Calculated properties

Crystal	Case	Theory	Remark	Initial-state adsorption energy ΔE_ads (negative if energetically favourable) [eV]	ΔE from reactants at infinite separation to product [eV]
(110)-oriented Si with an otherwise H-saturated surface	reaction Si2Cl6(g) → Si2Cl5* + Cl* (dissociative adsorption) at two bonded surface atoms (bare Si and bare Si), periodic cell with a 1.25 nm² cross section	HSE06-D3(BJ)//r2SCAN+rVV10 with a ωB97M-V cluster correction	not checked against measurements	-0.55	-2.37